| Compound | Space group | System | Method | Result |
|---|---|---|---|---|
| HfTiN2 | P4/mmm | +3% biaxial strain in the (001) plane | PET-OMat-S (machine-learned potential) | min. optical phonon freq. at Γ (imag. as negative) 185.3 1/cm |
| HfSnSe4 | Imma | - | PET-OMAD-S (machine-learned potential) | min. optical phonon freq. at Γ (imag. as negative) 30.85 1/cm |
| Ti2N2ClBr | Pmm2 | -1.5% biaxial strain in the (001) plane | PBE+D3(BJ) | min. optical phonon freq. at Γ (imag. as negative) 77.88 1/cm |
| cubic LiAlFe₄Se₈ | F4̄3m | - | SevenNet-l3i5 (machine-learned potential) | min. optical phonon freq. at Γ (imag. as negative) 42.66 1/cm |
| Sn3SSe2 | P-3m1 | at 3 GPa | PBEsol | min. optical phonon freq. at Γ (imag. as negative) 68.94 1/cm |
| half-Heusler TiPtGe | F4̄3m | - | PBE | min. optical phonon freq. at Γ (imag. as negative) 189.7 1/cm; average high-frequency dielectric constant 19.88; static refractive index n(0) averaged over directions 4.459; optical anisotropy Δn (ne − no) 0.000 |
| cubic ScGe₂TaO₆ | Fm3̄m | - | SevenNet-l3i5 (machine-learned potential) | min. optical phonon freq. at Γ (imag. as negative) -289.6 1/cm |
| trigonal Rb₄PtPdC₄ | P3̄m1 | +1.5% biaxial strain in the (0001) plane | PET-MAD-S 1.6 (machine-learned potential) | min. optical phonon freq. at Γ (imag. as negative) 36.06 1/cm |